Calculated properties

α-quartz SiO2(10-10) slab with vicinal silanols at 7.6 per nm², band of the O-H stretch of weakly hydrogen-bonded OH bonded to Si (3 modes per cell) at the reacting site before the step O-H* + HfCl4 → O-HfCl3* + HCl, cell covering 1.3 square nanometres; PBEsol (remark: not checked against measurements); IR intensity per cell with the field normal to the surface: 19 km/mol
Si(100)-(2×1)-H phase with all dimers doubly occupied as H–Si–Si–H, band of the bend of SiH bonded to three Si (8 modes per cell) at the reacting site before the step Si-H* + RuCp2 → Si-Ru(C5H5)* + CpH, cell covering 1.2 square nanometres; r2SCAN+rVV10 (remark: not checked against measurements); IR intensity per cell with the field normal to the surface: 0.9 km/mol
β-Si3N4(0001) with surface densities of 6.0 nm⁻² for NH2 and 6.0 nm⁻² for NH, band of the symmetric C-H stretch of CH3 bonded to O (2 modes per cell) at the reacting site after the step N-H* + SiPh(OMe)3 → N-SiPh(OMe)2* + MeOH, cell covering 1.5 square nanometres; rev-vdW-DF2 (remark: not checked against measurements; the product may have lower forms); IR intensity per cell with the field normal to the surface: 32 km/mol